Simulation summary

With r²SCAN, we obtain for the (021) facet of TiMnSi2 (Pbam, orthorhombic) a work function of 4.58 eV.
With r²SCAN, we obtain for L12 FePd3 (Pm-3m, cubic) a theoretical band gap of 0.00 eV. When FePd3 (Pm-3m) is measured, the band gap is 0 eV (a metal, no gap).